Computed values

tetragonal VTaGe [P4/nmm]; r²SCAN; reflectance at a wavelength of 450 nm 52 %; reflectance at a wavelength of 550 nm 56 %; reflectance at a wavelength of 633 nm 55 %; reflectance at a wavelength of 650 nm 55 %
Ca3YSn12 [P4/mmm]; r²SCAN; reflectance at a wavelength of 450 nm 76 %; reflectance at a wavelength of 550 nm 82 %; reflectance at a wavelength of 633 nm 82 %; reflectance at a wavelength of 650 nm 82 %
cubic Fe2MnV [F-43m]; r²SCAN; reflectance at a wavelength of 450 nm 53 %; reflectance at a wavelength of 550 nm 59 %; reflectance at a wavelength of 633 nm 57 %; reflectance at a wavelength of 650 nm 56 %
rhombohedral AlBa2Te3O12 [R-3m]; r²SCAN; reflectance at a wavelength of 450 nm 10 %; reflectance at a wavelength of 550 nm 8 %; reflectance at a wavelength of 633 nm 6 %; reflectance at a wavelength of 650 nm 5 %
ZrTaOs [Imma]; r²SCAN; reflectance at a wavelength of 450 nm 54 %; reflectance at a wavelength of 550 nm 56 %; reflectance at a wavelength of 633 nm 56 %; reflectance at a wavelength of 650 nm 56 %
Ta4Nb5W [P4/mmm]; r²SCAN; reflectance at a wavelength of 450 nm 51 %; reflectance at a wavelength of 550 nm 49 %; reflectance at a wavelength of 633 nm 50 %; reflectance at a wavelength of 650 nm 51 %
tetragonal Pt2MnNb [P4/mmm]; r²SCAN; reflectance at a wavelength of 450 nm 58 %; reflectance at a wavelength of 550 nm 62 %; reflectance at a wavelength of 633 nm 60 %; reflectance at a wavelength of 650 nm 60 %
tetragonal In2MgSc2 [P4/mbm]; r²SCAN; reflectance at a wavelength of 450 nm 46 %; reflectance at a wavelength of 550 nm 50 %; reflectance at a wavelength of 633 nm 55 %; reflectance at a wavelength of 650 nm 56 %
monoclinic BiInCa2Sb [P21/m]; r²SCAN+rVV10; reflectance at a wavelength of 450 nm 39 %; reflectance at a wavelength of 550 nm 41 %; reflectance at a wavelength of 633 nm 47 %; reflectance at a wavelength of 650 nm 47 %
cubic Pd12Y4P [Im-3m]; r²SCAN; reflectance at a wavelength of 450 nm 54 %; reflectance at a wavelength of 550 nm 53 %; reflectance at a wavelength of 633 nm 50 %; reflectance at a wavelength of 650 nm 50 %
L12 Mg3In [Pm-3m]; r²SCAN; reflectance at a wavelength of 450 nm 82 %; reflectance at a wavelength of 550 nm 80 %; reflectance at a wavelength of 633 nm 84 %; reflectance at a wavelength of 650 nm 84 %
Y4BiAs3 [P63/mmc]; r²SCAN+rVV10; reflectance at a wavelength of 450 nm 35 %; reflectance at a wavelength of 550 nm 37 %; reflectance at a wavelength of 633 nm 36 %; reflectance at a wavelength of 650 nm 37 %
SrAg5In7 [Imm2]; r²SCAN; reflectance at a wavelength of 450 nm 72 %; reflectance at a wavelength of 550 nm 74 %; reflectance at a wavelength of 633 nm 76 %; reflectance at a wavelength of 650 nm 76 %
tetragonal ZrLa3 [I4/mmm]; r²SCAN; reflectance at a wavelength of 450 nm 71 %; reflectance at a wavelength of 550 nm 70 %; reflectance at a wavelength of 633 nm 70 %; reflectance at a wavelength of 650 nm 70 %
rhombohedral Ir8La3Ca [R3m]; r²SCAN; reflectance at a wavelength of 450 nm 57 %; reflectance at a wavelength of 550 nm 68 %; reflectance at a wavelength of 633 nm 69 %; reflectance at a wavelength of 650 nm 69 %
LaPt2Al [Pnma]; r²SCAN; reflectance at a wavelength of 450 nm 52 %; reflectance at a wavelength of 550 nm 54 %; reflectance at a wavelength of 633 nm 56 %; reflectance at a wavelength of 650 nm 55 %
tetragonal La5TlTe4 [I4/m]; r²SCAN+rVV10; reflectance at a wavelength of 450 nm 21 %; reflectance at a wavelength of 550 nm 32 %; reflectance at a wavelength of 633 nm 37 %; reflectance at a wavelength of 650 nm 38 %
hexagonal Zn6Sc2Ca [P6/mmm]; r²SCAN; reflectance at a wavelength of 450 nm 39 %; reflectance at a wavelength of 550 nm 55 %; reflectance at a wavelength of 633 nm 61 %; reflectance at a wavelength of 650 nm 63 %
hexagonal GaY4N3 [P63/mmc]; r²SCAN; reflectance at a wavelength of 450 nm 29 %; reflectance at a wavelength of 550 nm 29 %; reflectance at a wavelength of 633 nm 35 %; reflectance at a wavelength of 650 nm 36 %
tetragonal Sn3Mg5K2 [I4/mmm]; r²SCAN; reflectance at a wavelength of 450 nm 54 %; reflectance at a wavelength of 550 nm 56 %; reflectance at a wavelength of 633 nm 53 %; reflectance at a wavelength of 650 nm 52 %
Mg2Ni3Ir [P63/mmc]; r²SCAN; reflectance at a wavelength of 450 nm 56 %; reflectance at a wavelength of 550 nm 59 %; reflectance at a wavelength of 633 nm 62 %; reflectance at a wavelength of 650 nm 62 %
orthorhombic Ni2Nb2GeSi [Pmc21]; r²SCAN; reflectance at a wavelength of 450 nm 50 %; reflectance at a wavelength of 550 nm 52 %; reflectance at a wavelength of 633 nm 51 %; reflectance at a wavelength of 650 nm 51 %
tetragonal In2Cu4MnSc [P4/mmm]; r²SCAN; reflectance at a wavelength of 450 nm 39 %; reflectance at a wavelength of 550 nm 48 %; reflectance at a wavelength of 633 nm 56 %; reflectance at a wavelength of 650 nm 58 %
YPd2Au5 [Pbam]; r²SCAN; reflectance at a wavelength of 450 nm 49 %; reflectance at a wavelength of 550 nm 53 %; reflectance at a wavelength of 633 nm 57 %; reflectance at a wavelength of 650 nm 58 %